Computed values

Formula	Space group	Method	Cell volume per atom [Å3/atom]
ordered CdGeP0.5Sb0.5As	C2, monoclinic	hybrid DFT (HSE06)	26.0
Cu1 In1 S4 Si1	I-4, tetragonal	PET-OMat-S+D3(BJ) (machine-learned potential)	21.1